r2SCAN+U predicts that KNi2(SeO4)2(OH)·H2O (Cm) has an electron effective mass of 0.61 electron masses.

r2SCAN+rVV10 predicts that monoclinic thallium radium bromide Tl2RaBr8 (C2/m, no. 12) has an electron effective mass of 0.41 electron masses.

r2SCAN+rVV10 gives trigonal cesium potassium bromide CsK2Br3 (P-3m1, no. 164) an electron effective mass of 0.40 electron masses.

r2SCAN+U+rVV10 predicts that monoclinic potassium thallium manganese bromide KTlMnBr4 (P21/m, no. 11) has an electron effective mass of 1.10 electron masses.

r2SCAN predicts that rhombohedral EuGa2As2O7 (R32, no. 155) has an electron effective mass of 1.70 electron masses.

r2SCAN predicts that rhombohedral cesium strontium fluoride (R-3c, no. 167) has an electron effective mass of 0.47 electron masses.

r2SCAN+rVV10 predicts that monoclinic potassium osmium bromide KOsBr6 (C2/c, no. 15) has an electron effective mass of 2.60 electron masses.

r2SCAN+rVV10 gives monoclinic C12H16K2MgN12O16 (C2/m, no. 12) an electron effective mass of 3.30 electron masses.

r2SCAN predicts that monoclinic AgCrO3F (C2/m, no. 12) has an electron effective mass of 4.90 electron masses.

r2SCAN gives monoclinic Zn(H2PO2)2·H2O (P21/c, no. 14) an electron effective mass of 1.50 electron masses.

r2SCAN+U predicts that triclinic bismuth manganese gallium oxide Bi2MnGaO6 (P1, no. 1) has an electron effective mass of 1.40 electron masses.

r2SCAN predicts that monoclinic lutetium tungsten oxide Lu2WO6 (C2/c, no. 15) has an electron effective mass of 6.00 electron masses.

r2SCAN+U gives orthorhombic manganese dioxide (Pbcn, no. 60) an electron effective mass of 1.10 electron masses.

r2SCAN predicts that monoclinic barium erbium gallium oxide Ba6Er2Ga4O15 (P2/c, no. 13) has an electron effective mass of 0.49 electron masses.

r2SCAN gives monoclinic RaBeSiO4 (Cm, no. 8) an electron effective mass of 0.44 electron masses.

r2SCAN+rVV10 gives cubic Cs3SbS3 (P213, no. 198) an electron effective mass of 6.00 electron masses.

r2SCAN gives tetragonal cesium calcium fluoride Cs3Ca2F7 (I4/mmm, no. 139) an electron effective mass of 0.54 electron masses.

r2SCAN+rVV10 predicts that orthorhombic cesium lanthanum copper selenide CsLa2CuSe4 (Cmcm, no. 63) has an electron effective mass of 0.72 electron masses.

r2SCAN+rVV10 gives tetragonal silver cadmium indium sulfide AgCd2InS4 (I-42m, no. 121) an electron effective mass of 0.15 electron masses.

r2SCAN+U+rVV10 gives RbNaMnBr4 (P21/m) an electron effective mass of 0.41 electron masses.

r2SCAN predicts that monoclinic Ag2HgSiSeS3 (Cm, no. 8) has an electron effective mass of 0.19 electron masses.

r2SCAN predicts that Na3AlF6 (Immm) has an electron effective mass of 0.60 electron masses.

r2SCAN gives triclinic silver copper zinc chloride Ag2CuZnCl6 (P1, no. 1) an electron effective mass of 5.70 electron masses.

r2SCAN gives monoclinic SrPt(PO4)2 (C2/m, no. 12) an electron effective mass of 2.00 electron masses.

r2SCAN gives rhombohedral Na6Ca3P4S16 (R3m, no. 160) an electron effective mass of 2.00 electron masses.

r2SCAN gives trigonal cesium silver fluoride Cs3Ag2F9 (P-3m1, no. 164) an electron effective mass of 3.50 electron masses.

r2SCAN gives trigonal Ca10(O2)(PO4)6 (P-3, no. 147) an electron effective mass of 2.00 electron masses.

r2SCAN+U predicts that delafossite AgCrO2 (R-3m) has an electron effective mass of 0.90 electron masses.

r2SCAN+rVV10 predicts that rhombohedral cesium potassium mercury antimonide Cs2K2HgSb2 (R-3m, no. 166) has an electron effective mass of 0.31 electron masses.

r2SCAN+rVV10 gives NaInTe (Cmcm) an electron effective mass of 0.14 electron masses.

r2SCAN+rVV10 predicts that C14H11N3O2 (P-1) has an electron effective mass of 11.00 electron masses.

r2SCAN+U gives rhombohedral lanthanum molybdenum oxide La3MoO6 (R-3, no. 148) an electron effective mass of 2.90 electron masses.